At the r²SCAN+rVV10 level, CuKSe3Te (P2_1/m) shows an average QTAIM charge of K of 0.81 e, an average QTAIM charge of Cu of 0.35 e, an average QTAIM charge of Te of 0.94 e and an average QTAIM charge of Se of -0.70 e. At the r2SCAN level, Nb4Re (R-3m) shows an average QTAIM charge of Nb of 0.41 e and an average QTAIM charge of Re of -1.62 e. At the r2SCAN level, IrNiRu4 (Amm2) shows an average QTAIM charge of Ni of 0.04 e, an average QTAIM charge of Ru of 0.08 e and an average QTAIM charge of Ir of -0.35 e. According to r2SCAN, Nb2PtZn3 (P6_3/mmc) has an average QTAIM charge of Nb of 0.89 e, an average QTAIM charge of Pt of -1.58 e and an average QTAIM charge of Zn of -0.07 e.